DFT results

Pd2HgAg [C2/m], under biaxial strain of +2% in the (010) plane / PW91 / theoretical band-gap energy: 0.0 eV
CsRbCl2 [P-3m1] / DFT (PBEsol) / theoretical band-gap energy: 4.9 eV
Al3In2N5 [R-3m] / HSEsol / theoretical band-gap energy: 3.3 eV
cubic SrTiO3 [Pm-3m] / SCAN / theoretical band-gap energy: 2.2 eV [experiment: band gap 3.2 eV (cubic perovskite)]
Zr3Ge3N8 [R3] / PBE0@PBE / theoretical band-gap energy: 4.1 eV
SrBaHf2O6 [P4/mmm] / DFT (r2SCAN) / theoretical band-gap energy: 3.9 eV
GaAl2As3 [I-4m2], +2% strain along the [001] axis, no transverse cell relaxation / HSE06@PBE / theoretical band-gap energy: 1.9 eV
TlAu7O4 [C2/m] / DFT (PBE) / theoretical band-gap energy: 0.7 eV
Cu3AsSe4 [I-42m], +2% biaxial strain in the (001) plane / PBE+D3 / theoretical band-gap energy: 0.0 eV [experiment: unstrained Cu3AsSe4 (I-42m): band gap 0.88 eV (298 K)]
SnGe2SeTe2 [Cm] / DFT (PBE) / theoretical band-gap energy: 0.3 eV
YAlN2 [P-4m2], ordered, space group Pm, 67% unlike pairs / HSE06@PBE / theoretical band-gap energy: 1.9 eV
rock-salt CaSe [Fm-3m] / GW (G0W0@PBE) / theoretical band-gap energy: 3.8 eV [experiment: band gap 3.85 eV (NaCl type, single crystal, 2 K, indirect, X conduction band to Γ valence band)]
In2AsP [P3m1] / DFT (LDA) / theoretical band-gap energy: 0.0 eV
Na2Cd3Te4 [P-43m], lattice parameters set to Na2Mg3Te4 values / DFT (LDA) / theoretical band-gap energy: 0.9 eV
LiMgGa2Ge2 [P3m1], +6.75% shear strain between [0001] and [1-100] / DFT (LDA) / theoretical band-gap energy: 0.0 eV
MgGeAs2 [I-42d] / r2SCAN+D3(BJ) / theoretical band-gap energy: 1.3 eV
WMoS4, 2D form, under an in-plane biaxial strain of -0.75% / RPBE / theoretical band-gap energy: 1.8 eV
CsCl-type LaHg [Pm-3m] / r2SCAN+D4 / theoretical band-gap energy: 0.0 eV
Ti2Pt2GeSi [P-4m2], +1.5% biaxial strain in the (001) plane / GW (G0W0@PBE) / theoretical band-gap energy: 1.1 eV
BiSbO4 [Cmmm], uniaxial strain ε = +0.8% along [010] / DFT (PBEsol) / theoretical band-gap energy: 0.8 eV
GeSi2N4 [Imma], sheared by +3.38% between the [010] and [001] axes / DFT (LDA) / theoretical band-gap energy: 1.7 eV
TlReS4 [I4_1/amd], lattice parameters set to CsReS4 values / PBE0@PBE / theoretical band-gap energy: 2.6 eV
La2LuAl3O9 [Cmmm] / HSE06@PBE / theoretical band-gap energy: 5.0 eV
PbSiC2 [P-4m2], lattice parameters set to SnSiC2 values / DFT (PBEsol) / theoretical band-gap energy: 1.1 eV
Au2CuSn3 [P-3m1] / DFT (r2SCAN) / theoretical band-gap energy: 0.0 eV
CdHg2 [P6/mmm] / WC / theoretical band-gap energy: 0.0 eV
Al2PSb [P-4m2], uniaxial strain ε = +1.2% along [100] / GW (G0W0@PBE) / theoretical band-gap energy: 1.2 eV
Ba2LaSbO6 [R-3] / DFT (r2SCAN) / theoretical band-gap energy: 4.9 eV
Ge9Si7 [Pm] / DFT (PBEsol) / theoretical band-gap energy: 0.2 eV
Sc8AlInN10 [P2/m], +4.5% biaxial strain in the (001) plane / DFT (LDA) (remark: doubtful: the gap is so narrow that the bands may be crossed or inverted) / theoretical band-gap energy: 0.1 eV
WMoO6 [Pm] / PBE0@PBE / theoretical band-gap energy: 3.6 eV
TeMoO6 [P4mm] / HSE06@PBE / theoretical band-gap energy: 1.9 eV